DFT results

At the optB88-vdW//rev-vdW-DF2 level, the CCC adsorbate on Ir(111) (remark: the same calculation in rev-vdW-DF2 missed its lab check) shows a formation energy (reference species: CH4(g), H2(g)) of 5.68 eV.

At the optB88-vdW//rev-vdW-DF2 level, the NH2N adsorbate on Ru(10-15) (remark: the same calculation in rev-vdW-DF2 missed its lab check) shows a formation energy (reference species: NH3(g), H2(g)) of 0.47 eV.